Simulation summary

AlN, Ti-Si pair (TiAl–SiAl), charge 0, spin 1, about C1 symmetry, nucleus: Al with 4 N at 1.84 to 1.90 Å, 3.16 Å from the atom with the most spin / DD-PBE0 on HSE06 geometries / quadrupole coupling eQVzz/h of ²⁷Al -3.64 MHz / net spin on the atom (in its Voronoi cell) 0.009 electrons